Formula, Symmetry, measured, Method, Debye temperature ΘD from the average sound velocity [K]
Ni, "Fm-3m, #225", "Debye temperature 456 K (calorimetric, low-temperature limit)", DFT (PBEsol), 523.5
SnGe, Pmma, -, DFT (PBE), 236.0
ThCoAl4 intermetallic, "Cmcm, #63", -, DFT (PBEsol), 413.6
indium beryllium nitride InBeN, "P21/c, #14", -, DFT (PBEsol), 415.7